| Crystal | Case | Method | Remark | Result |
|---|---|---|---|---|
| a regular Si-Si bond with added OH near the interface of Si4O5N2 on Si(001) | 1.0 Å into the Si from interface 1 | r2SCAN meta-GGA | one site in one model; one charge is only metastable; a lower structure may be missing; its rebonding leaves an atom further out short of a bond; the defect moves or rebonds away from this site; the same calculation in HSE06 missed its lab check | E(+1/0) − EV, with EV of Si 1.31 eV |
| bare W(110) surface | adsorbed product of the step Ti(NMe2)3* → Ti(NMe2)2* + NMe2* (earlier: Ti(NMe2)4 dissociates at its bond to NMe2), adsorbed at a surface density of 0.88 × 10¹⁴ per cm² | r²SCAN on r²SCAN+rVV10 geometries | the product may have lower forms | work function of the adsorbate-covered surface 3.29 eV |
| β-Si3N4(0001) with 6.0 NH2 and 6.0 NH per nm² | band of the umbrella of CH3 bonded to N (one mode per cell) at the reacting site after the step N-Hf(NH2)(NEtMe)2* + NH3 → N-Hf(NH2)2(NEtMe)* + HNEtMe (earlier: Hf(NEtMe)4 binds at N-H and loses NEtMe as HNEtMe, then NH3 replaces the grafted group's NEtMe with NH2, releasing HNEtMe), 1.5 nm² cell | DFT (PBEsol) | such values missed their lab check in r2SCAN+rVV10; the product may have lower forms | harm. freq. 1373 cm^-1 |
| 2H-aluminium nitride | calcium–scandium complex (Ca(Al)–Sc(Al)), charge 0, spin 1/2, about C1 symmetry, nucleus: Al with 4 N at 1.86 to 1.90 Å, 1.9 Å from the atom with the most spin | HSE06 hybrid DFT | - | quadrupole coupling constant CQ(²⁷Al) 6.42 MHz; asymmetry parameter η 0.68; Voronoi atomic spin population ρ -0.004 electrons; s-orbital spin population in the atom's PAW sphere -0.003 electrons; PAW-sphere p spin population of the atom -0.006 electrons; d-projected spin magnetization within the atom's PAW sphere 0.003 electrons |